DFT results

formula & system & method & remark & areal density of contacts between nitrogen in the film and carbon in the electrode [per nm²] & shortest contact distance between film N and electrode C atoms [Å] & avg. contact length, film N to electrode C [Å] & areal density of contacts between nitrogen in the film and titanium in the electrode [per nm²] & shortest contact distance between film N and electrode Ti atoms [Å] & avg. contact length, film N to electrode Ti [Å] \\
\hline
a shorted capacitor of wurtzite AlN (0001) between TiC(110) electrodes & 8 cation planes thick, rock-salt TiC strained to fit the film, single domain, at the interface that the polarization points away from & r2SCAN+rVV10 & not checked against measurements; an electrode reconstructed; an interface reacted & 2.4 & 1.44 & 1.48 & 14.4 & 1.98 & 2.18 \\